First-principles data

We ran rev-vdW-DF2 on the reaction Mo(OH)Cl4* + H* → MoCl4* + H2O* on the Mo(321) surface (remark: this method missed its lab check; only an estimate, as no saddle converged; the top lies below the separated reactants or products) and found that its Ea relative to separately adsorbed reactants is 0.52 eV.

We ran rev-vdW-DF2 on the reaction Ir(C2H4)2(acac)* → Ir(CH3C(O)CC(CH3)O)(C2H4)2* + H* on Ir(111) (acac: acetylacetonate) (remark: it probably has a faster way to split) and found that its d(C–H) at the transition state for the bond being cleaved is 1.59 angstrom, its magnitude of the TS imaginary frequency with the slab atoms held fixed is 809 cm-1, its net QTAIM charge on the adsorbate in the transition state is -0.21 e and its ZPE correction to Ea,fwd is -0.23 eV.

We ran r2SCAN+rVV10 on the band of the bend of SiH bonded to three Si (4 modes per cell) at the reacting site before the step SiH3* → SiH* + H2(g) (at two bonded surface atoms (Ge-SiH3 and Ge-H)) on Si(110) surface with all other sites capped by H (1.3 nm² surface cell) and found that its harmonic band position averaged over modes with intensities as weights is 629 cm-1 and its harmonic frequency of the deuterated isotopologue (D replacing H) is 470 cm-1.

When the reaction of [Al(H2O)6]³⁺ with C2F3O2⁻ in water to give [Al(C2F3O2)(H2O)5]²⁺ and H2O (ligand, in any protonation state: trifluoroacetate) is calculated with ωB97M-V/SMD//B3LYP-D4 with no outer waters (remark: this method missed its lab check; the method's mean absolute error on like measurements is 8.1 log units), the log10 of the complex formation constant at 25 °C is 6.6 and the standard Gibbs free energy of reaction at 25 °C is -37.5 kJ mol⁻¹.

We ran LAK on r2SCAN geometries on an O atom (bonded to 2 Ga and 2 Zn; 3.44 Å from the defect) at an O vacancy (charge +2; the missing O was bonded to 2 In and 2 Zn; nearest metals Zn at 1.9 Å, Zn at 2.3 Å, In at 2.3 Å, In at 3.0 Å and Zn at 3.3 Å) in amorphous InGaZnO4 with a low mass density of 4.75 g cm⁻³ (remark: such values missed their lab check; a learned potential made the glass; the structure isn't a minimum in HSE06; includes a lasting rearrangement of the glass) and found that its oxygen-17 quadrupolar coupling C_Q is 3.05 MHz.

When the reaction Ni(CH2CHCH2)(Cp)* → Ni(CH2CHCH2)* + (Cp)* on Ni(111) is calculated with r2SCAN+rVV10//rev-vdW-DF2 (remark: the same calculation in rev-vdW-DF2 missed its lab check; the saddle is mainly another motion than the bond's breaking), the activation energy (Ea) relative to the adsorbed reactant state is 0.52 eV and the saddle-point energy with respect to the gaseous reactant is -0.66 eV.

We ran HSE06 on r2SCAN+rVV10 geometries on AlN with dual cation substitution by Mg (12.5%) and Si (12.5%) in the layered-hexagonal (h-BN-type) phase, layers held planar (no applied stress, one SQS realization with cell contents Al36Mg6Si6N48) (remark: this method missed its lab check) and found that its calculated bandgap (counting any defect levels) is 4.33 eV.

When the reaction N-H* + HfCl4 → N-HfCl3* + HCl on NH2-functionalized α-cristobalite SiO2(101) (4.9 groups nm⁻²) (A = 1.63 nm², P = 10 Pa) is calculated with transition-state theory on optB88-vdW//r2SCAN+rVV10 (remark: r2SCAN+rVV10 missed its lab check on sticking probabilities; the slab has a lower form; the surface is metastable, as it has a lower form), the Arrhenius activation energy of the reaction from the adsorbed state at 250 °C is 1.07 eV, the log10(k/s⁻¹) from the adsorbed state at 250 °C is 1.3, the log10 of the backward rate constant (s⁻¹) at 250 °C is 11.5 and the log10 γ (γ = reaction probability per collision) at 250 °C is -1.3.

When a Ga atom (neighbours O at 1.82, 1.83 and 1.91 Å; H at 1.60 Å; nearest metal Zn at 2.97 Å; 1.6 Å from the defect) at interstitial H (charge -1; as H on metal; nearest metals Ga at 1.6 Å, Zn at 2.0 Å, Zn at 2.1 Å, Zn at 3.2 Å and Zn at 3.3 Å) in amorphous In-Ga-Zn oxide (In:Ga:Zn = 1:3:6) is calculated with HSE06 ΔSCF on r2SCAN geometries (remark: not checked against measurements; a learned potential made the glass; usually not the lowest form at this charge; without the cell's charged background, about 0.2 eV higher per unit of positive charge), the Ga 2p XPS binding energy shift vs. the mean over Ga atoms in the defect-free film is -0.13 eV.

When an O atom (bonded to 4 In; 3.33 Å from the defect) at interstitial H (charge +1; as a hydroxyl; nearest metals In at 2.6 Å, In at 2.7 Å, In at 2.8 Å, Ga at 3.0 Å and In at 3.2 Å) in amorphous 10:1:1 indium-gallium-zinc oxide is calculated with HSE06 on r2SCAN geometries (remark: such values missed their lab check; a learned potential made the glass; the sign means little, as η is near 1), the oxygen-17 quadrupolar coupling C_Q is -1.95 MHz.

We ran r2SCAN ΔSCF on r2SCAN+rVV10 geometries on a surface Hf atom (bonded to 3 O and 4 F, and to N of the adsorbate; 2.1 Å below the adsorbate-free surface's top heavy atom) beside intact adsorbed pyridine on fluorinated m-HfO2(-111) slab with 18.3 F atoms per nm² of surface (adsorption density 0.76 nm⁻²) (remark: its lab check passed, but had no case like this; the surface is metastable, as it has a lower form; its calibration, in a metal, may not carry over; a bond of the surface opens; less sure for a transition metal in a compound) and found that its Hf 4f7/2 core-electron binding energy (CEBE) from the adsorbate-free substrate's vacuum level on a scale anchored to one measured line is 24.68 eV.

We ran PBEsol (partly with r2SCAN force constants) + T-matrix and Boltzmann transport on a substitutional zinc impurity at the silicon site (Zn_{Si}) in zinc blende carborundum (charge state -2, free-carrier scattering neglected, defect concentration 1 × 10²⁰ cm⁻³, T = 300 K, RTA) (remark: the same calculation in r2SCAN missed its lab check on dopants that give free carriers; the defect's scattering is probably a little low; may not be converged in the phonon mesh) and found that its phonon frequency at 50% cumulative lattice thermal conductivity is 2.7 THz and its phonon mean free path at 50% cumulative thermal conductivity is 1000 nm.